First-principles data

Ba2Sr2HfNbTi2O12 (P-4m2) by MACE-MPA-0 (machine-learned potential) (remark: doubtful: the cell and its end members may not have kept one structure) -> mixing enthalpy with respect to P4/nmm BaSrHfTiO₆ and P4/nmm BaSrNbTiO₆ -12.39 meV per atom